{"compound": "Ca5As3O14", "space_group": "No. 176", "method": "DFT-r2SCAN", "As 4s orbital occupancy per atom": 0.5, "centroid of the occupied As 4s PDOS (EF = 0) [eV]": -9.31, "As 4p orbital occupancy per atom": 1.2, "centroid of the occupied As 4p PDOS (EF = 0) [eV]": -5.87, "O 2p orbital occupancy per atom": 5.0, "centroid of the occupied O 2p PDOS (EF = 0) [eV]": -3.71}
{"compound": "C9H9ClN2O2", "space_group": "No. 2", "method": "r²SCAN+rVV10", "N 2p orbital occupancy per atom": 3.2, "occupied N 2p band center relative to the valence band maximum [eV]": -4.33, "Cl 3p orbital occupancy per atom": 5.0, "occupied Cl 3p band center relative to the valence band maximum [eV]": -3.58}
{"compound": "TlCu2SnF8", "space_group": "P-1", "method": "r²SCAN+U", "Sn 5s orbital occupancy per atom": 0.5, "centroid of the occupied Sn 5s PDOS (EF = 0) [eV]": -9.92, "Sn 5p orbital occupancy per atom": 0.7, "centroid of the occupied Sn 5p PDOS (EF = 0) [eV]": -7.49, "F 2p orbital occupancy per atom": 5.6, "centroid of the occupied F 2p PDOS (EF = 0) [eV]": -5.86}
{"compound": "La3PtGa3", "space_group": "C2/m", "method": "DFT-r2SCAN", "Ga 4s orbital occupancy per atom": 1.2, "centroid of the occupied Ga 4s PDOS (EF = 0) [eV]": -6.04, "Ga 4p orbital occupancy per atom": 2.1, "centroid of the occupied Ga 4p PDOS (EF = 0) [eV]": -1.81}
{"compound": "TaGa3 intermetallic", "space_group": "No. 44", "method": "DFT-r2SCAN", "Ta 5d orbital occupancy per atom": 4.2, "centroid of the occupied Ta 5d PDOS (EF = 0) [eV]": -2.69, "Ga 4s orbital occupancy per atom": 1.1, "centroid of the occupied Ga 4s PDOS (EF = 0) [eV]": -6.67, "Ga 4p orbital occupancy per atom": 2.0, "centroid of the occupied Ga 4p PDOS (EF = 0) [eV]": -4.66}
{"compound": "Cu6VWSe8", "space_group": "F-43m", "method": "DFT-r2SCAN", "Cu 3d orbital occupancy per atom": 9.7, "occupied Cu 3d band center relative to the valence band maximum [eV]": -3.38, "V 3d orbital occupancy per atom": 3.9, "occupied V 3d band center relative to the valence band maximum [eV]": -2.74, "W 5d orbital occupancy per atom": 5.0, "occupied W 5d band center relative to the valence band maximum [eV]": -4.81}
{"compound": "scandium ruthenium gold carbide (Sc2RuAuC)", "space_group": "No. 123", "method": "DFT-r2SCAN", "C 2p orbital occupancy per atom": 3.4, "centroid of the occupied C 2p PDOS (EF = 0) [eV]": -3.80}
{"compound": "potassium strontium protactinium oxide (K3Sr2PaO6)", "space_group": "No. 12", "method": "DFT-r2SCAN", "K 3p orbital occupancy per atom": 6.0, "occupied K 3p band center relative to the valence band maximum [eV]": -12.34, "Pa 6d orbital occupancy per atom": 1.7, "occupied Pa 6d band center relative to the valence band maximum [eV]": -2.01, "Pa 5f orbital occupancy per atom": 1.5, "occupied Pa 5f band center relative to the valence band maximum [eV]": -0.91}
{"compound": "barium indium nitride (Ba2InN)", "space_group": "No. 63", "method": "r²SCAN+rVV10", "N 2p orbital occupancy per atom": 4.7, "centroid of the occupied N 2p PDOS (EF = 0) [eV]": -1.16}
{"compound": "Mg4InGa15", "space_group": "P4/mmm", "method": "DFT-r2SCAN", "Ga 4p orbital occupancy per atom": 2.1, "centroid of the occupied Ga 4p PDOS (EF = 0) [eV]": -3.96}
{"compound": "ordered Hf0.5Zr0.5Zn", "space_group": "No. 123", "method": "DFT-r2SCAN", "Hf 5d orbital occupancy per atom": 3.6, "centroid of the occupied Hf 5d PDOS (EF = 0) [eV]": -1.98, "Zr 4d orbital occupancy per atom": 3.5, "centroid of the occupied Zr 4d PDOS (EF = 0) [eV]": -1.69, "Zn 3d orbital occupancy per atom": 9.9, "centroid of the occupied Zn 3d PDOS (EF = 0) [eV]": -7.35}
{"compound": "BaIrIn4 intermetallic", "space_group": "No. 51", "method": "DFT-r2SCAN", "In 5p orbital occupancy per atom": 2.2, "centroid of the occupied In 5p PDOS (EF = 0) [eV]": -2.91}
{"compound": "Ge2AsTe3", "space_group": "No. 71", "method": "r²SCAN+rVV10", "Ge 4s orbital occupancy per atom": 1.8, "centroid of the occupied Ge 4s PDOS (EF = 0) [eV]": -7.93, "Ge 4p orbital occupancy per atom": 2.3, "centroid of the occupied Ge 4p PDOS (EF = 0) [eV]": -4.26, "As 4s orbital occupancy per atom": 1.9, "centroid of the occupied As 4s PDOS (EF = 0) [eV]": -10.97}
{"compound": "scandium silver germanide (Sc3Ag4Ge2)", "space_group": "No. 189", "method": "DFT-r2SCAN", "Sc 3d orbital occupancy per atom": 1.8, "centroid of the occupied Sc 3d PDOS (EF = 0) [eV]": -1.81, "Ag 4d orbital occupancy per atom": 9.8, "centroid of the occupied Ag 4d PDOS (EF = 0) [eV]": -5.14, "Ge 4s orbital occupancy per atom": 1.5, "centroid of the occupied Ge 4s PDOS (EF = 0) [eV]": -8.81}
{"compound": "CrAu6Al2 intermetallic", "space_group": "No. 69", "method": "DFT-r2SCAN", "Cr 3d orbital occupancy per atom": 5.0, "centroid of the occupied Cr 3d PDOS (EF = 0) [eV]": -1.71, "Au 5d orbital occupancy per atom": 9.7, "centroid of the occupied Au 5d PDOS (EF = 0) [eV]": -5.08, "Al 3p orbital occupancy per atom": 2.5, "centroid of the occupied Al 3p PDOS (EF = 0) [eV]": -4.62}
{"compound": "Sc3Pd2Ga intermetallic", "space_group": "No. 123", "method": "DFT-r2SCAN", "Sc 3d orbital occupancy per atom": 1.8, "centroid of the occupied Sc 3d PDOS (EF = 0) [eV]": -2.25, "Pd 4d orbital occupancy per atom": 9.3, "centroid of the occupied Pd 4d PDOS (EF = 0) [eV]": -3.67, "Ga 4s orbital occupancy per atom": 1.3, "centroid of the occupied Ga 4s PDOS (EF = 0) [eV]": -6.55}